First-principles data

Ba3ZrTi2O9 (space group Cmm2), neutral O vacancy (next to 1 Ti), 30-atom cell, from the pure elements by PBEsol => energy of formation 5.67 eV
Pt2Mo-type VNi2 (space group Immm) by PBE (remark: doubtful: it includes the strain energy of another functional's geometry) => formation energy from the elements -0.23 eV per atom
ordered ZrMo₀.₅W₀.₅O₅ (space group Cm), N_O defect (site 7 of 8), x_N = 5% by PBEsol => a-axis length 7.775 Å, lattice parameter b 7.560 Å, lattice parameter c 7.158 Å, average distance from the impurity site to its closest neighbour 1.827 Å, lattice volume change on a per-atom basis 0.679 %
scheelite-type yttrium chromate(V), (001) face, 8.4 Å thick film by SevenNet-0 (machine-learned potential) => surface energy γ 0.47 J m-2
ordered SnSi₁.₅Ge₁.₅C(112̄0) surface (space group R3m), 5.6 Å thick film by LDA => work function φ 4.87 eV
AgAlSeTe (space group Cc), (010) surface, 8.8 Å film by PBE => computed band gap 1.59 eV
hcp Ag (space group P63/mmc), (0001) surface, 9.5 Å film by r2SCAN (remark: doubtful: the k-mesh, or the interpolation on it, may be too coarse) => work function φ 4.40 eV [measured: Ag (phase not stated): work function = 4.26 eV (relatively uncertain value, photoemission)]
AgBiSCl₂ (space group Cmcm), Zr_Bi defect, sublattice concentration 1/6 by r2SCAN+D3(BJ) => a-axis length 3.990 Å, lattice parameter b 13.48 Å, lattice parameter c 8.672 Å, mean dopant–neighbour distance over the 8 closest atoms 2.712 Å, lattice volume change on a per-atom basis -1.741 %